According to BEEF-vdW, α-Ti has a density of states within about 0.4 eV of the Fermi level of 1.360 states/eV per atom.